DFT results

alpha-Al2O3 (R-3c), Mg on Al's site next to N on O's site, charge +1, spin 1/2, about C1 symmetry, nucleus: Al with 5 O at 1.85 to 1.97 Å and 1 N at 1.93 Å, 1.93 Å from the atom with the most spin; HSE06 hybrid DFT (remark: the isotropic part lacks core polarization); isotropic ²⁷Al hyperfine coupling a -23.3 MHz; axial ²⁷Al hyperfine coupling b (A∥ = a + 2b) 0.99 MHz
aluminium nitride, C_N–Ge_Al center, charge +1, spin 1/2, about Cs symmetry, nucleus: Al with 3 N at 1.87 to 1.91 Å and 1 C at 1.97 Å, 1.97 Å from the atom with the most spin, mean of 2 alike; HSE06 hybrid DFT (remark: the isotropic part lacks core polarization); isotropic ²⁷Al hyperfine coupling a -17.0 MHz; axial ²⁷Al hyperfine coupling b (A∥ = a + 2b) 3.73 MHz